Simulation summary

α-cristobalite SiO2(101) slab bearing 4.9 single silanols (≡Si-OH) per square nanometer of surface, band of the symmetric C-H stretch of CH3 bonded to N (6 modes per cell) at the reacting site before the step O-Mo(NMe2)3* → O-MoH(NMe2)2* + MeN=CH2 (earlier: Mo(NMe2)4 binds at O-H and loses NMe2 as HNMe2), cell area 1.6 nm² by PBEsol (remark: not checked against measurements; rough, from few k-points) → IR intensity per cell summed over both in-plane directions 370 km/mol